Computed values

Tl3Cd2F7 (space group I4/mmm, no. 139) | DFT-r2SCAN | occupation n_6s per Tl atom: 1.9 | centre of gravity of the occupied Tl 6s states with respect to the top of the valence band: -2.16 eV | occupation n_6p per Tl atom: 0.4 | centre of gravity of the occupied Tl 6p states with respect to the top of the valence band: -2.58 eV | occupation n_4d per Cd atom: 9.9 | centre of gravity of the occupied Cd 4d states with respect to the top of the valence band: -5.37 eV
C8H16Br4S4Sn (space group Cmcm, no. 63) | r²SCAN+rVV10 | occupation n_3p per S atom: 4.1 | occupation n_4p per Br atom: 5.4 | centre of gravity of the occupied Br 4p states with respect to the top of the valence band: -1.75 eV
Sc2Ti2O5Se2 (space group I4/mmm, no. 139) | DFT-r2SCAN | occupation n_3d per Sc atom: 1.4 | centre of gravity of the occupied Sc 3d states with respect to the top of the valence band: -2.98 eV | occupation n_3d per Ti atom: 2.0 | centre of gravity of the occupied Ti 3d states with respect to the top of the valence band: -5.72 eV | occupation n_2p per O atom: 4.9 | centre of gravity of the occupied O 2p states with respect to the top of the valence band: -4.95 eV
Rh2IrIn3 (space group Cmmm) | DFT-r2SCAN | occupation n_4d per Rh atom: 8.5 | occupied Rh 4d band center relative to the Fermi level: -2.61 eV | occupation n_5d per Ir atom: 8.2 | occupied Ir 5d band center relative to the Fermi level: -2.89 eV | occupation n_5s per In atom: 0.9 | occupied In 5s band center relative to the Fermi level: -7.23 eV
C16H28N2O4 (space group P-1, no. 2) | r²SCAN+rVV10 | occupation n_2p per N atom: 3.2 | centre of gravity of the occupied N 2p states with respect to the top of the valence band: -4.56 eV
LiCr(PO4)(OH) (space group P-1, no. 2) | r²SCAN+U | occupation n_2p per O atom: 5.1 | centre of gravity of the occupied O 2p states with respect to the top of the valence band: -3.80 eV
Y4NiIr3 (space group Pmmm, no. 47) | DFT-r2SCAN | occupation n_4d per Y atom: 2.1 | occupied Y 4d band center relative to the Fermi level: -2.69 eV | occupation n_3d per Ni atom: 8.9 | occupied Ni 3d band center relative to the Fermi level: -1.64 eV | occupation n_5d per Ir atom: 8.1 | occupied Ir 5d band center relative to the Fermi level: -2.56 eV
C15H14N2O4 (space group C2/c, no. 15) | r²SCAN+rVV10 | occupation n_2p per C atom: 2.7 | centre of gravity of the occupied C 2p states with respect to the top of the valence band: -4.83 eV | occupation n_1s per H atom: 0.7 | centre of gravity of the occupied H 1s states with respect to the top of the valence band: -5.25 eV | occupation n_2p per O atom: 4.4 | centre of gravity of the occupied O 2p states with respect to the top of the valence band: -3.66 eV
Na3Cd4F12 (space group Im-3, no. 204) | DFT-r2SCAN | occupation n_4d per Cd atom: 9.9 | occupied Cd 4d band center relative to the Fermi level: -5.11 eV | occupation n_2p per F atom: 5.7 | occupied F 2p band center relative to the Fermi level: -1.82 eV
Ca12Ni6In (space group Im-3) | DFT-r2SCAN | occupation n_3d per Ni atom: 9.1 | occupied Ni 3d band center relative to the Fermi level: -1.50 eV | occupation n_5s per In atom: 1.7 | occupied In 5s band center relative to the Fermi level: -5.08 eV | occupation n_5p per In atom: 3.6 | occupied In 5p band center relative to the Fermi level: -1.09 eV
Ti3Ir4In (space group P4/mmm) | DFT-r2SCAN | occupation n_5p per In atom: 2.5 | occupied In 5p band center relative to the Fermi level: -4.27 eV
LaIn2Ge (space group P4/mmm, no. 123) | DFT-r2SCAN | occupation n_5p per In atom: 1.7 | occupied In 5p band center relative to the Fermi level: -2.85 eV | occupation n_4s per Ge atom: 1.5 | occupied Ge 4s band center relative to the Fermi level: -7.90 eV | occupation n_4p per Ge atom: 2.5 | occupied Ge 4p band center relative to the Fermi level: -2.20 eV
La2Zn4GaSi3 (space group P-4m2, no. 115) | DFT-r2SCAN | occupation n_5d per La atom: 2.4 | occupied La 5d band center relative to the Fermi level: -3.32 eV | occupation n_4f per La atom: 0.2 | occupied La 4f band center relative to the Fermi level: -1.87 eV | occupation n_3d per Zn atom: 9.9 | occupied Zn 3d band center relative to the Fermi level: -8.22 eV
Cs2CaMnCl6 (space group Fm-3m, no. 225) | r²SCAN+U+rVV10 | occupation n_5p per Cs atom: 6.0 | centre of gravity of the occupied Cs 5p states with respect to the top of the valence band: -6.32 eV | occupation n_3d per Mn atom: 5.2 | centre of gravity of the occupied Mn 3d states with respect to the top of the valence band: -2.40 eV | occupation n_3p per Cl atom: 5.7 | centre of gravity of the occupied Cl 3p states with respect to the top of the valence band: -1.68 eV
Er2O2Se (space group P-3m1, no. 164) | DFT-r2SCAN | occupation n_5d per Er atom: 1.3 | centre of gravity of the occupied Er 5d states with respect to the top of the valence band: -3.64 eV | occupation n_2p per O atom: 4.9 | centre of gravity of the occupied O 2p states with respect to the top of the valence band: -3.64 eV | occupation n_4p per Se atom: 4.7 | centre of gravity of the occupied Se 4p states with respect to the top of the valence band: -1.98 eV
YScCu2Sn2 (space group P3m1, no. 156) | DFT-r2SCAN | occupation n_5s per Sn atom: 1.4 | occupied Sn 5s band center relative to the Fermi level: -8.12 eV | occupation n_5p per Sn atom: 3.4 | occupied Sn 5p band center relative to the Fermi level: -2.85 eV
Cu2HgSnSe4 (space group Pmn21) | r²SCAN+rVV10 | occupation n_5p per Sn atom: 2.0 | occupation n_4p per Se atom: 4.7 | occupied Se 4p band center relative to the Fermi level: -3.73 eV
Sc6Pd5In (space group Immm, no. 71) | DFT-r2SCAN | occupation n_5p per In atom: 2.8 | occupied In 5p band center relative to the Fermi level: -2.48 eV
Ca3PdPt8 (space group R-3m) | DFT-r2SCAN | occupation n_4d per Pd atom: 9.3 | occupied Pd 4d band center relative to the Fermi level: -3.15 eV | occupation n_5d per Pt atom: 9.1 | occupied Pt 5d band center relative to the Fermi level: -3.27 eV
La3Pt2Sn4 (space group C2/m, no. 12) | DFT-r2SCAN | occupation n_5s per Sn atom: 1.4 | occupied Sn 5s band center relative to the Fermi level: -7.65 eV | occupation n_5p per Sn atom: 2.7 | occupied Sn 5p band center relative to the Fermi level: -2.68 eV
Zr6Ga3C2N (space group C2/m, no. 12) | DFT-r2SCAN | occupation n_2p per C atom: 3.2 | occupied C 2p band center relative to the Fermi level: -3.53 eV | occupation n_2p per N atom: 4.1 | occupied N 2p band center relative to the Fermi level: -5.02 eV
Na2Pd3In (space group R-3m, no. 166) | DFT-r2SCAN | occupation n_4d per Pd atom: 9.5 | occupied Pd 4d band center relative to the Fermi level: -2.42 eV | occupation n_5s per In atom: 1.3 | occupied In 5s band center relative to the Fermi level: -5.89 eV | occupation n_5p per In atom: 2.1 | occupied In 5p band center relative to the Fermi level: -2.66 eV
ScCoAs (space group P21/m, no. 11) | DFT-r2SCAN | occupation n_4p per As atom: 4.0 | occupied As 4p band center relative to the Fermi level: -4.40 eV
NbMn2Rh3 (space group Cmmm, no. 65) | DFT-r2SCAN | occupation n_4d per Nb atom: 4.1 | occupied Nb 4d band center relative to the Fermi level: -3.65 eV | occupation n_3d per Mn atom: 5.5 | occupied Mn 3d band center relative to the Fermi level: -3.13 eV | occupation n_4d per Rh atom: 8.4 | occupied Rh 4d band center relative to the Fermi level: -3.29 eV